{"formula": "Ba1 F1 Sc1 Si1", "sg": "#129", "case": "(100)-plane biaxial strain: -0.75%", "xc": "HISS", "remark": "doubtful: the k-points may have missed a band edge, or a crossing of bands", "calculated energy band gap [eV]": 1.56}
{"formula": "Co2 Ge1 Ni2 Pb1", "sg": "#99", "xc": "MACE-MPA-0 (machine-learned potential)", "remark": "without LO-TO splitting", "maximum zone-center phonon frequency (no LO-TO splitting) [cm⁻¹]": 251}
{"formula": "Ba1 Sn1 Sr1", "sg": "#216", "xc": "vdW-DF2", "G_VRH [GPa]": 11.17, "polycrystalline Young's modulus (Hill) [GPa]": 28.45, "elastic tensor component C11 [GPa]": 42.08, "elastic tensor component C12 [GPa]": 10.37, "elastic tensor component C44 [GPa]": 8.81}
{"formula": "Cs2CaCd2Te4", "sg": "C2/m", "xc": "BLYP", "remark": "doubtful: it includes the strain energy of another functional's geometry", "formation energy from the elements [eV/atom]": -1.03}
{"formula": "MgPd5", "sg": "Cmmm", "case": "+1.2% biaxial strain in the (001) plane", "xc": "r²SCAN+SOC", "electronic density of states near the Fermi level (within about 0.2 eV) [states/eV per atom]": 0.983, "E_strain [meV atom⁻¹]": 1.997, "mean biaxial stress (tension positive) [GPa]": 1.496}
{"formula": "O8 Sc1 V2 Y1", "sg": "#82", "xc": "PBEsol", "B0 [GPa]": 161}
{"formula": "Ba3MgO4", "sg": "Pm-3m", "xc": "PBEsol", "average electron effective mass [m₀]": 0.25}
{"formula": "Mg1 O4 Ru1", "sg": "#30", "case": "(001)-plane biaxial strain: +0.8%", "xc": "PBEsol+DMFT", "maximum long-time d-shell magnetic moment in the paramagnetic phase [Bohr magnetons]": 0.585, "largest instantaneous d-shell moment m_inst [Bohr magnetons]": 1.785, "quasiparticle mass renormalisation": 1.445}
{"formula": "As1 Ga3 In3 Sb5", "sg": "#156", "xc": "r2SCAN", "calculated density [g/cc]": 5.537, "mean nearest-neighbour (NN) spacing [Å]": 2.681, "lattice parameter a [Å]": 4.435, "cell length c [Å]": 21.78, "average Sb-site bond length (4 nearest neighbors) [Å]": 2.728}
{"formula": "ordered CdS0.2Te0.8", "sg": "#82", "xc": "SG4", "wavenumber of the lowest-lying optical phonon at the Brillouin zone centre (negative if imaginary) [cm⁻¹]": 38.82}
{"formula": "Hf1 Pd1 Sc2", "sg": "#123", "xc": "vdW-DF3-opt2", "formation energy from the elements [eV/atom]": -0.43}
{"formula": "Au1 Ba2 Sr1", "sg": "#38", "xc": "HSE06", "formation energy from the elements [eV/atom]": -0.33}